{"formula": "Y5Ni2Sn", "sg": "Fmmm", "case": "neutral V_Y (14-fold site), 32-atom cell", "xc": "r2SCAN", "average DOS within approximately ±0.4 eV of the Fermi level [states/eV per atom]": 0.973}
{"formula": "Ta2NbVO10", "sg": "Amm2", "case": "Mo_Ta (site 1 of 2), 1 in 4", "xc": "DD-RSH-CAM", "calculated HOMO-LUMO gap [eV]": 1.712, "total magnetization of the cell [Bohr magnetons]": 1, "max. atomic spin moment ms [Bohr magnetons]": 0.541}
{"formula": "GdSI", "sg": "Pmmn", "case": "sheet, 1 layer", "xc": "rVV10", "net spin moment [μB/atom]": 2.3}
{"formula": "IrCoPtAl", "sg": "P4mm", "xc": "PBEsol+DMFT", "maximum PM-phase persistent d-shell moment [Bohr magnetons]": 1.543, "highest instantaneous on-site magnetic moment of the d electrons [Bohr magnetons]": 1.893, "effective mass enhancement": 3.240}